Calculated properties

At the r²SCAN+rVV10 level, monoclinic MnAcRbSe3 in P2_1/m shows an electric field gradient Vzz at Rb of 1.85 ×10²¹ V/m², a (Vxx − Vyy)/Vzz at the Rb site of 0.95, a magnitude of e²qQ/h at the Rb site of 5.98 MHz, a highest ν_NQR(Rb) of 3.41 MHz, an electric field gradient Vzz at Mn of -3.04 ×10²¹ V/m² and a (Vxx − Vyy)/Vzz at the Mn site of 0.58.

At the DFT-r2SCAN level, trigonal CmCu2P2 in P-3m1 shows an electric field gradient Vzz at Cu of 1.07 ×10²¹ V/m², a (Vxx − Vyy)/Vzz at the Cu site of 0.00, a magnitude of e²qQ/h at the Cu site of 5.72 MHz, a highest ν_NQR(Cu) of 2.86 MHz, an electric field gradient Vzz at P of -0.43 ×10²¹ V/m² and a (Vxx − Vyy)/Vzz at the P site of 0.00.

According to r²SCAN+U, monoclinic PuKBr5 in C2/c has an electric field gradient Vzz at K of -0.32 ×10²¹ V/m², a (Vxx − Vyy)/Vzz at the K site of 0.39, a magnitude of e²qQ/h at the K site of 0.462 MHz and a highest ν_NQR(K) of 0.237 MHz.

At the DFT-r2SCAN level, monoclinic Pd2Ni2TiZr2As4 in Pm shows an electric field gradient Vzz at Ti of -3.14 ×10²¹ V/m², a (Vxx − Vyy)/Vzz at the Ti site of 0.93, a magnitude of e²qQ/h at the Ti site of 18.7 MHz and a highest ν_NQR(Ti) of 3.64 MHz.

According to DFT-r2SCAN, monoclinic ordered In0.6Ga0.4 in C2/c has an electric field gradient Vzz at Ga of -4.15 ×10²¹ V/m², a (Vxx − Vyy)/Vzz at the Ga site of 0.46, a magnitude of e²qQ/h at the Ga site of 17.2 MHz and a highest ν_NQR(Ga) of 8.89 MHz.

At the r²SCAN+rVV10 level, black phosphorus in Cmce shows an electric field gradient Vzz at P of -8.13 ×10²¹ V/m² and a (Vxx − Vyy)/Vzz at the P site of 0.07.

According to DFT-r2SCAN, orthorhombic AuBaGe2 in Cmcm has an electric field gradient Vzz at Ba of -4.50 ×10²¹ V/m², a (Vxx − Vyy)/Vzz at the Ba site of 0.65, a magnitude of e²qQ/h at the Ba site of 25.7 MHz, a highest ν_NQR(Ba) of 13.7 MHz, an electric field gradient Vzz at Ge of 4.83 ×10²¹ V/m² and a (Vxx − Vyy)/Vzz at the Ge site of 0.63.

According to DFT-r2SCAN, tetragonal Sn2Mg2Ca in I4/mmm has an electric field gradient Vzz at Ca of 0.33 ×10²¹ V/m², a (Vxx − Vyy)/Vzz at the Ca site of 0.00, a magnitude of e²qQ/h at the Ca site of 0.327 MHz, a highest ν_NQR(Ca) of 0.070 MHz, an electric field gradient Vzz at Mg of -0.21 ×10²¹ V/m² and a (Vxx − Vyy)/Vzz at the Mg site of 0.00.

According to r²SCAN+rVV10, rhombohedral ordered Cd0.5Zn0.5Te0.5Se0.5 in R3m has an electric field gradient Vzz at Cd of -1.90 ×10²¹ V/m², a (Vxx − Vyy)/Vzz at the Cd site of 0.00, an electric field gradient Vzz at Zn of -0.44 ×10²¹ V/m², a (Vxx − Vyy)/Vzz at the Zn site of 0.00, a magnitude of e²qQ/h at the Zn site of 1.31 MHz and a highest ν_NQR(Zn) of 0.392 MHz.

According to r²SCAN+U, orthorhombic V10SrO15 in Cmce has an electric field gradient Vzz at Sr of -4.35 ×10²¹ V/m², a (Vxx − Vyy)/Vzz at the Sr site of 0.03, a magnitude of e²qQ/h at the Sr site of 32.1 MHz and a highest ν_NQR(Sr) of 5.35 MHz.

According to r²SCAN+rVV10, orthorhombic CdFr2Se2 in Ibam has an electric field gradient Vzz at Fr of -10.2 ×10²¹ V/m², a (Vxx − Vyy)/Vzz at the Fr site of 0.76, an electric field gradient Vzz at Cd of -3.04 ×10²¹ V/m², a (Vxx − Vyy)/Vzz at the Cd site of 0.35, an electric field gradient Vzz at Se of -14.2 ×10²¹ V/m² and a (Vxx − Vyy)/Vzz at the Se site of 0.02.

At the DFT-r2SCAN level, Na3B6O10Br in Pnma shows an electric field gradient Vzz at Br of -6.93 ×10²¹ V/m², a (Vxx − Vyy)/Vzz at the Br site of 0.28, a magnitude of e²qQ/h at the Br site of 51.7 MHz and a highest ν_NQR(Br) of 26.2 MHz.